Simulation summary

r2SCAN meta-GGA run on low-density amorphous structure of InGaZnO4 at 5.53 grams per cubic centimetre, O atom (bonded to 2 Ga and 1 Zn; 3.66 Å from the defect) at an O vacancy holding one H (charge -1; as H on metal; the missing O was bonded to 1 Ga and 3 Zn; nearest metals Zn at 2.0 Å, Ga at 2.2 Å, Zn at 2.5 Å, Zn at 2.5 Å and Zn at 2.7 Å) (remark: such values missed their lab check; a learned potential made the glass; it may ionize in a larger cell; metals trap two of the electrons, and in HSE06 such forms are almost never as stable as charge +1) finished: electric quadrupole coupling constant C_Q of the O-17 nucleus = 5.05 MHz, asymmetry η_Q of the quadrupole coupling tensor = 0.23
HSE06 on r²SCAN geometries run on amorphous Ga-Zn oxide (Ga:Zn = 1:1), O atom (bonded to 2 Ga and 2 Zn; 3.02 Å from the defect) at interstitial H (charge -1; as a hydroxyl; nearest metals Ga at 2.4 Å, Zn at 2.4 Å, Zn at 2.7 Å, Zn at 3.1 Å and Zn at 3.2 Å) (remark: such values missed their lab check; a learned potential made the glass; metals trap two of the electrons, and in HSE06 such forms are almost never as stable as charge +1; includes a lasting rearrangement of the glass) finished: electric quadrupole coupling constant C_Q of the O-17 nucleus = 2.84 MHz